Calculated properties

VRhNi2 (P4/mmm) | r²SCAN | elastic constant C33 365.6 GPa | elastic constant C44 161.4 GPa | Poisson's ratio (Hill average) 0.288 | longitudinal speed of sound in a polycrystal 6.588 km/s | transverse speed of sound in a polycrystal 3.594 km/s | elastic Debye temperature 524.5 K
RhAl4Ge (110) surface (I4_1/amd), film thickness 4.2 Å | r²SCAN | work function 4.68 eV